Simulation summary

With transition-state theory on r2SCAN+rVV10, we obtain for the reaction Si-O + H2O → Si-OH + H-O of one molecule with one Si-O bond in amorphous-phase SiO<sub>2</sub> (one representative site, d(Si–O) = 1.63 Å, ∠Si–O–Si = 142°, attacked Si bound to 4 O, leaving O to 2 Si) (remark: not checked against measurements; a learned potential made the glass; rough, as the saddle's unstable mode wasn't resolved; no tunnelling or back reaction) a lg A at 25 °C (prefactor A in s⁻¹, incl. ZPVE contribution) of 11.4, a log10 of the rate constant in s⁻¹ from the pre-reaction complex at 400 °C of -1.8, a log10 of the reaction rate per bond in s⁻¹ at 400 °C, in equilibrium with the gas at 1 bar of -4.7, a lg A at 400 °C (prefactor A in s⁻¹, incl. ZPVE contribution) of 10.9, a log10 of the rate constant in s⁻¹ from the pre-reaction complex at 900 °C of 3.4 and a log10 of the reaction rate per bond in s⁻¹ at 900 °C, in equilibrium with the gas at 1 bar of -0.5. Calculations on the reaction Si-O + HF → Si-F + H-O of one molecule with one Si-O bond in amorphous-phase Al<sub>2</sub>SiO<sub>5</sub> (at one 1.57 Å bond chosen for a low-energy saddle point, where the Si under attack has 4 O neighbours and the leaving O has 1 Si and 1 Al, its other bond lying at 121° to this one) with transition-state theory on r2SCAN+rVV10 (remark: not checked against measurements; a learned potential made the glass; other bonds change too; rough, as the saddle's unstable mode wasn't resolved; the attacked bond doesn't fully break; no tunnelling or back reaction) yield a lg A at 25 °C (prefactor A in s⁻¹, incl. ZPVE contribution) of 13.2, a lg A at 400 °C (prefactor A in s⁻¹, incl. ZPVE contribution) of 12.7 and a lg A at 900 °C (prefactor A in s⁻¹, incl. ZPVE contribution) of 12.6. With transition-state theory on r2SCAN+rVV10, we obtain for the reaction Si-N + H2 → Si-H + H-N of one molecule with one Si-N bond in hydrogenated amorphous silicon nitride (SiN:H) with 20% H (modelled as Si44N62H26) (at one 1.88 Å bond picked for a low transition state, with the attacked Si bonded to 4 N, and the leaving N to 3 Si at angles of 119° and 129° to the bond) (remark: not checked against measurements; the glass is a bond-switching model; no tunnelling or back reaction) a lg A at 25 °C (prefactor A in s⁻¹, incl. ZPVE contribution) of 11.0, a log10 of the rate constant in s⁻¹ from the pre-reaction complex at 400 °C of 3.7, a lg A at 400 °C (prefactor A in s⁻¹, incl. ZPVE contribution) of 11.2, a log10 of the rate constant in s⁻¹ from the pre-reaction complex at 900 °C of 6.8 and a lg A at 900 °C (prefactor A in s⁻¹, incl. ZPVE contribution) of 11.2. With transition-state theory on r2SCAN+rVV10, we obtain for the reaction Si-O + HCl → Si-Cl + H-O of one molecule with one Si-O bond in amorphous SiO<sub>2</sub> containing one OH for every six silicon atoms (simulated as Si<sub>36</sub>O<sub>75</sub>H<sub>6</sub>) (one representative site, d(Si–O) = 1.64 Å, ∠Si–O–Si = 132°, attacked Si bound to 4 O, leaving O to 2 Si) (remark: not checked against measurements; the glass is a bond-switching model; the highest of 2 saddles; no tunnelling or back reaction) a lg A at 25 °C (prefactor A in s⁻¹, incl. ZPVE contribution) of 12.1, a log10 of the rate constant in s⁻¹ from the pre-reaction complex at 400 °C of -2.7, a lg A at 400 °C (prefactor A in s⁻¹, incl. ZPVE contribution) of 11.5, a log10 of the rate constant in s⁻¹ from the pre-reaction complex at 900 °C of 3.2 and a lg A at 900 °C (prefactor A in s⁻¹, incl. ZPVE contribution) of 11.3. With transition-state theory on r2SCAN+rVV10, we obtain for the reaction Si-N + HCl → Si-Cl + H-N of one molecule with one Si-N bond in non-crystalline SiOCN with 11 atom % H (represented by Si<sub>40</sub>O<sub>40</sub>N<sub>18</sub>C<sub>10</sub>H<sub>14</sub>) (attack at Si bearing 2 O and 2 N, on one 1.75 Å bond picked for its low-lying product, the leaving N shared by 3 Si at 125° and 126° to the bond) (remark: not checked against measurements; the glass is a bond-switching model; the highest of 2 saddles; rough, as the saddle's unstable mode wasn't resolved; no tunnelling or back reaction) a lg A at 900 °C (prefactor A in s⁻¹, incl. ZPVE contribution) of 10.6. Calculations on the reaction Si-O + HCl → Si-Cl + H-O of one molecule with one Si-O bond in carbon-doped oxide (SiCOH) with two CH3 for every three Si (amorphous Si<sub>27</sub>C<sub>18</sub>O<sub>45</sub>H<sub>54</sub> model) (one representative site, d(Si–O) = 1.62 Å, ∠Si–O–Si = 139°, attacked Si bound to 4 O, leaving O to 2 Si) with transition-state theory on r2SCAN+rVV10 (remark: not checked against measurements; the glass is a bond-switching model; rough, as the saddle's unstable mode wasn't resolved; no tunnelling or back reaction) yield a lg A at 900 °C (prefactor A in s⁻¹, incl. ZPVE contribution) of 11.6. Calculations on the reaction Si-O + H2 → Si-H + H-O of one molecule with one Si-O bond in PSG with a 1:8 P:Si atomic ratio (modeled as Si<sub>32</sub>P<sub>4</sub>O<sub>74</sub>) (for cleavage of one 1.63 Å bond selected for a low transition-state energy, where the attacked Si has 4 O neighbors and the departing O has 2 Si neighbors, with an Si–O–Si angle of 127°) with transition-state theory on r2SCAN+rVV10 (remark: not checked against measurements; the glass is a bond-switching model; no tunnelling or back reaction) yield a lg A at 25 °C (prefactor A in s⁻¹, incl. ZPVE contribution) of 9.8, a log10 of the rate constant in s⁻¹ from the pre-reaction complex at 400 °C of -6.1, a log10 of the reaction rate per bond in s⁻¹ at 400 °C, in equilibrium with the gas at 1 bar of -8.8, a lg A at 400 °C (prefactor A in s⁻¹, incl. ZPVE contribution) of 9.8, a log10 of the rate constant in s⁻¹ from the pre-reaction complex at 900 °C of 0.5 and a log10 of the reaction rate per bond in s⁻¹ at 900 °C, in equilibrium with the gas at 1 bar of -2.2. With transition-state theory on r2SCAN+rVV10, we obtain for the reaction Si-N + NH3 → Si-NH2 + H-N of one molecule with one Si-N bond in amorphous-phase Si<sub>4</sub>O<sub>5</sub>N<sub>2</sub> (one representative 1.76 Å bond, attacked Si coordinated by 3 O and 1 N, leaving N by 3 Si at 111° and 119° to that bond) (remark: not checked against measurements; a learned potential made the glass; a higher saddle may lie on the way; no tunnelling or back reaction) a lg A at 900 °C (prefactor A in s⁻¹, incl. ZPVE contribution) of 12.4. Calculations on the reaction Si-H + H2 → Si-H + H2 of one molecule with one Si-H bond in amorphous hydrogenated silicon carbonitride (a-SiCN:H) containing 39 at.% hydrogen (Si<sub>36</sub>N<sub>22</sub>C<sub>28</sub>H<sub>54</sub> model) (at one Si–H bond of length 1.49 Å chosen for a low saddle-point energy, with nearest neighbours 1 H, 2 N and 1 C for the attacked atom and 1 Si for the leaving atom) with transition-state theory on r2SCAN+rVV10 (remark: not checked against measurements; the glass is a bond-switching model; other bonds change too; rough, as the saddle's unstable mode wasn't resolved; no tunnelling or back reaction) yield a lg A at 25 °C (prefactor A in s⁻¹, incl. ZPVE contribution) of 10.5, a log10 of the rate constant in s⁻¹ from the pre-reaction complex at 400 °C of -8.0, a log10 of the reaction rate per bond in s⁻¹ at 400 °C, in equilibrium with the gas at 1 bar of -10.3, a lg A at 400 °C (prefactor A in s⁻¹, incl. ZPVE contribution) of 10.3, a log10 of the rate constant in s⁻¹ from the pre-reaction complex at 900 °C of -0.3 and a log10 of the reaction rate per bond in s⁻¹ at 900 °C, in equilibrium with the gas at 1 bar of -2.6. Calculations on the reaction B-O + H2O → B-OH + H-O of one molecule with one B-O bond in borosilicate glass (Si<sub>30</sub>B<sub>8</sub>O<sub>72</sub> model, Si:B = 15:4) (attack on B in one BO3 unit, breaking a representative 1.36 Å bond to the O that bridges 1 B and 1 Si at 150°) with transition-state theory on r2SCAN+rVV10 (remark: not checked against measurements; the glass is a bond-switching model; no tunnelling or back reaction) yield a lg A at 25 °C (prefactor A in s⁻¹, incl. ZPVE contribution) of 14.7, a log10 of the rate constant in s⁻¹ from the pre-reaction complex at 400 °C of 5.3, a log10 of the reaction rate per bond in s⁻¹ at 400 °C, in equilibrium with the gas at 1 bar of 0.7, a lg A at 400 °C (prefactor A in s⁻¹, incl. ZPVE contribution) of 13.7, a log10 of the rate constant in s⁻¹ from the pre-reaction complex at 900 °C of 8.5 and a log10 of the reaction rate per bond in s⁻¹ at 900 °C, in equilibrium with the gas at 1 bar of 2.6. Calculations on the reaction Si-C + HF → Si-F + H-C of one molecule with one Si-C bond in a-SiC:H (42 at.% H, Si<sub>40</sub>C<sub>44</sub>H<sub>60</sub>) (one representative site: d(Si–C) = 1.92 Å, attacked Si neighbors 4 C, leaving C neighbors 2 H + 2 Si, ∠Si–C–X = 103°, 109°, 120° from this bond) with transition-state theory on r2SCAN+rVV10 (remark: not checked against measurements; the glass is a bond-switching model; the highest of 2 saddles; no tunnelling or back reaction) yield a lg A at 25 °C (prefactor A in s⁻¹, incl. ZPVE contribution) of 13.0, a log10 of the rate constant in s⁻¹ from the pre-reaction complex at 400 °C of 1.5, a log10 of the reaction rate per bond in s⁻¹ at 400 °C, in equilibrium with the gas at 1 bar of -9.4, a lg A at 400 °C (prefactor A in s⁻¹, incl. ZPVE contribution) of 13.2, a log10 of the rate constant in s⁻¹ from the pre-reaction complex at 900 °C of 6.5 and a log10 of the reaction rate per bond in s⁻¹ at 900 °C, in equilibrium with the gas at 1 bar of -2.9. With transition-state theory on r2SCAN+rVV10, we obtain for the reaction Si-O + H2O → Si-OH + H-O of one molecule with one Si-O bond in amorphous-phase Y<sub>2</sub>Si<sub>2</sub>O<sub>7</sub> (attack on Si with 4 O ligands, at one bond of length 1.62 Å selected for a low TS, leaving O attached to 1 Si and 2 Y at 94° and 126° relative to the bond) (remark: not checked against measurements; a learned potential made the glass; other bonds change too; includes the molecule's move from another atom, where it may react more easily; the attacked bond doesn't fully break; no tunnelling or back reaction) a lg A at 25 °C (prefactor A in s⁻¹, incl. ZPVE contribution) of 12.8, a lg A at 400 °C (prefactor A in s⁻¹, incl. ZPVE contribution) of 12.8 and a lg A at 900 °C (prefactor A in s⁻¹, incl. ZPVE contribution) of 12.8. With transition-state theory on r2SCAN+rVV10, we obtain for the reaction Hf-O + H2 → Hf-H + H-O of one molecule with one Hf-O bond in amorphous-phase HfSiO<sub>4</sub> (at one representative 2.24 Å Hf–O bond, attacked Hf coordinated by 6 O, leaving O by 1 Si and 2 Hf at 104° and 127° to that bond) (remark: not checked against measurements; a learned potential made the glass; the attacked bond doesn't fully break; no tunnelling or back reaction) a lg A at 25 °C (prefactor A in s⁻¹, incl. ZPVE contribution) of 10.8, a lg A at 400 °C (prefactor A in s⁻¹, incl. ZPVE contribution) of 10.9 and a lg A at 900 °C (prefactor A in s⁻¹, incl. ZPVE contribution) of 10.8. Calculations on the reaction Ti-O + HF → Ti-F + H-O of one molecule with one Ti-O bond in amorphous-phase TiO<sub>2</sub> (single reaction site picked for a low TS: breaking bond 1.88 Å, first shell of attacked Ti 6 O, first shell of leaving O 3 Ti, angles to the bond at leaving atom 94° and 131°) with transition-state theory on r2SCAN+rVV10 (remark: not checked against measurements; a learned potential made the glass; the attacked bond doesn't fully break; a higher saddle may lie on the way; no tunnelling or back reaction) yield a lg A at 25 °C (prefactor A in s⁻¹, incl. ZPVE contribution) of 13.3, a lg A at 400 °C (prefactor A in s⁻¹, incl. ZPVE contribution) of 12.7 and a lg A at 900 °C (prefactor A in s⁻¹, incl. ZPVE contribution) of 12.4. Calculations on the reaction Si-O + H2 → Si-H + H-O of one molecule with one Si-O bond in hybrid organosilica glass (SiCOH) with CH<sub>2</sub> substituted for one in four bridging oxygens (simulation cell Si<sub>32</sub>C<sub>16</sub>O<sub>48</sub>H<sub>32</sub>) (site selected for a low-energy activated complex, Si–O distance 1.63 Å, first shell of 3 O and 1 C for the attacked Si and 2 Si for the leaving O, Si–O–Si = 138°) with transition-state theory on r2SCAN+rVV10 (remark: not checked against measurements; the glass is a bond-switching model; no tunnelling or back reaction) yield a lg A at 900 °C (prefactor A in s⁻¹, incl. ZPVE contribution) of 9.2. Calculations on the reaction Si-Si + HF → Si-F + H-Si of one molecule with one Si-Si bond in Si<sub>52</sub>N<sub>56</sub>H<sub>16</sub> supercell representing Si-rich amorphous SiN:H with 13 at% H (one typical scissile bond of 2.41 Å, first coordination shell of the attacked Si: 1 H, 2 N, 1 Si, of the leaving Si: 3 N, 1 Si at 107°, 110° and 111° from the bond) with transition-state theory on r2SCAN+rVV10 (remark: not checked against measurements; the glass is a bond-switching model; other bonds change too; no tunnelling or back reaction) yield a lg A at 900 °C (prefactor A in s⁻¹, incl. ZPVE contribution) of 13.4. Calculations on the reaction B-N + H2O → B-OH + H-N of one molecule with one B-N bond in non-crystalline SiBCN with 8 atom % H (represented by Si<sub>28</sub>B<sub>24</sub>N<sub>54</sub>C<sub>8</sub>H<sub>10</sub>) (cleaving one typical 1.49 Å bond, attacked B center with 2 N and 1 C ligands, leaving N linked to 1 B and 2 Si, angles to the bond at the leaving atom 104° and 129°) with transition-state theory on r2SCAN+rVV10 (remark: not checked against measurements; the glass is a bond-switching model; no tunnelling or back reaction) yield a lg A at 25 °C (prefactor A in s⁻¹, incl. ZPVE contribution) of 13.2, a lg A at 400 °C (prefactor A in s⁻¹, incl. ZPVE contribution) of 12.2 and a lg A at 900 °C (prefactor A in s⁻¹, incl. ZPVE contribution) of 11.9. Calculations on the reaction Si-F + H2O → Si-OH + HF of one molecule with one Si-F bond in fluorosilicate glass (SiOF) with 7 atomic percent fluorine (model composition Si<sub>36</sub>F<sub>8</sub>O<sub>68</sub>) (scissile bond 1.58 Å, one site picked for a low-lying TS, Si reaction center bound to 1 F and 3 O, departing F bound to 1 Si) with transition-state theory on r2SCAN+rVV10 (remark: not checked against measurements; the glass is a bond-switching model; no tunnelling or back reaction) yield a lg A at 900 °C (prefactor A in s⁻¹, incl. ZPVE contribution) of 13.1. With transition-state theory on r2SCAN+rVV10, we obtain for the reaction La-O + H2O → La-OH + H-O of one molecule with one La-O bond in amorphous-phase LaAlO<sub>3</sub> (one typical site: 2.48 Å bond, attacked La with 8 O neighbors, leaving O with 4 La neighbors, angles to the bond 94°, 98° and 147°) (remark: not checked against measurements; a learned potential made the glass; other bonds change too; the attacked bond doesn't fully break; no tunnelling or back reaction) a lg A at 25 °C (prefactor A in s⁻¹, incl. ZPVE contribution) of 14.4, a lg A at 400 °C (prefactor A in s⁻¹, incl. ZPVE contribution) of 13.6 and a lg A at 900 °C (prefactor A in s⁻¹, incl. ZPVE contribution) of 13.4. With transition-state theory on r2SCAN+rVV10, we obtain for the reaction Si-O + HF → Si-F + H-O of one molecule with one Si-O bond in Si<sub>44</sub>O<sub>66</sub> model of amorphous SiOₓ with x = 1.5 (single site selected for low E<sub>TS</sub>, d(Si–O) = 1.66 Å, θ(Si–O–Si) = 121°, attacked Si bonded to 3 O + 1 Si, leaving O to 2 Si) (remark: not checked against measurements; the glass is a bond-switching model; the highest of 2 saddles; no tunnelling or back reaction) a lg A at 25 °C (prefactor A in s⁻¹, incl. ZPVE contribution) of 13.4, a log10 of the rate constant in s⁻¹ from the pre-reaction complex at 400 °C of 7.1, a log10 of the reaction rate per bond in s⁻¹ at 400 °C, in equilibrium with the gas at 1 bar of 4.1, a lg A at 400 °C (prefactor A in s⁻¹, incl. ZPVE contribution) of 12.6, a log10 of the rate constant in s⁻¹ from the pre-reaction complex at 900 °C of 9.2 and a log10 of the reaction rate per bond in s⁻¹ at 900 °C, in equilibrium with the gas at 1 bar of 4.8. With transition-state theory on r2SCAN+rVV10, we obtain for the reaction Si-C + H2O → Si-OH + H-C of one molecule with one Si-C bond in hydrogenated amorphous silicon carbonitride (SiCN:H) with 21% H (modelled as Si46N32C26H28) (at one 1.9 Å bond picked as typical, with the attacked Si bonded to 2 N and 2 C, and the leaving C to 2 H and 2 Si at angles of 107°, 110° and 112° to the bond) (remark: not checked against measurements; the glass is a bond-switching model; other bonds change too; includes the molecule's move from another atom, where it may react more easily; no tunnelling or back reaction) a lg A at 25 °C (prefactor A in s⁻¹, incl. ZPVE contribution) of 14.7, a lg A at 400 °C (prefactor A in s⁻¹, incl. ZPVE contribution) of 13.9 and a lg A at 900 °C (prefactor A in s⁻¹, incl. ZPVE contribution) of 13.7. With transition-state theory on r2SCAN+rVV10, we obtain for the reaction Si-N + NH3 → Si-NH2 + H-N of one molecule with one Si-N bond in amorphous-phase Hf<sub>2</sub>Si<sub>2</sub>O<sub>5</sub>N<sub>2</sub> (one representative 1.7 Å bond, attacked Si coordinated by 2 O and 2 N, leaving N by 3 Si at 122° and 123° to that bond) (remark: not checked against measurements; a learned potential made the glass; other bonds change too; includes the molecule's move from another atom, where it may react more easily; rough, as the saddle's unstable mode wasn't resolved; the attacked bond doesn't fully break; a higher saddle may lie on the way; no tunnelling or back reaction) a lg A at 25 °C (prefactor A in s⁻¹, incl. ZPVE contribution) of 13.7, a lg A at 400 °C (prefactor A in s⁻¹, incl. ZPVE contribution) of 12.9 and a lg A at 900 °C (prefactor A in s⁻¹, incl. ZPVE contribution) of 12.6. With transition-state theory on r2SCAN+rVV10, we obtain for the reaction Si-O + H2O → Si-OH + H-O of one molecule with one Si-O bond in carbon-doped oxide (SiCOH) with one CH3 per Si (amorphous Si<sub>22</sub>C<sub>22</sub>O<sub>33</sub>H<sub>66</sub> model) (site selected as typical, Si–O distance 1.63 Å, first shell of 3 O and 1 C for the attacked Si and 2 Si for the leaving O, Si–O–Si = 148°) (remark: not checked against measurements; the glass is a bond-switching model; rough, as the saddle's unstable mode wasn't resolved; no tunnelling or back reaction) a lg A at 25 °C (prefactor A in s⁻¹, incl. ZPVE contribution) of 13.2, a log10 of the rate constant in s⁻¹ from the pre-reaction complex at 400 °C of -0.5, a log10 of the reaction rate per bond in s⁻¹ at 400 °C, in equilibrium with the gas at 1 bar of -5.9, a lg A at 400 °C (prefactor A in s⁻¹, incl. ZPVE contribution) of 12.4, a log10 of the rate constant in s⁻¹ from the pre-reaction complex at 900 °C of 4.8 and a log10 of the reaction rate per bond in s⁻¹ at 900 °C, in equilibrium with the gas at 1 bar of -1.2. With transition-state theory on r2SCAN+rVV10, we obtain for the reaction Si-O + HF → Si-F + H-O of one molecule with one Si-O bond in Si<sub>40</sub>O<sub>70</sub> model of amorphous SiOₓ with x = 1.75 (one representative site, d(Si–O) = 1.62 Å, ∠Si–O–Si = 125°, attacked Si bound to 4 O, leaving O to 2 Si) (remark: not checked against measurements; the glass is a bond-switching model; the attacked bond doesn't fully break; no tunnelling or back reaction) a lg A at 25 °C (prefactor A in s⁻¹, incl. ZPVE contribution) of 13.0, a log10 of the rate constant in s⁻¹ from the pre-reaction complex at 400 °C of 2.4, a log10 of the reaction rate per bond in s⁻¹ at 400 °C, in equilibrium with the gas at 1 bar of -0.8, a lg A at 400 °C (prefactor A in s⁻¹, incl. ZPVE contribution) of 12.2, a log10 of the rate constant in s⁻¹ from the pre-reaction complex at 900 °C of 6.3 and a log10 of the reaction rate per bond in s⁻¹ at 900 °C, in equilibrium with the gas at 1 bar of 1.9.